Simulation summary

CH3 adsorbed on Si-terminated MnP-type RhSi(011) (axes b < a < c) precovered with 8.8 CH3 per nm², 1.58 nm² cell by rev-vdW-DF2 (remark: the layer rearranges into a lower form than its reference; the search may have missed a lower arrangement of the layer) => net Bader charge on the adsorbate -0.20 e, work function change on adsorption -0.04 eV, highest harmonic wavenumber of the adsorbate 3142 cm-1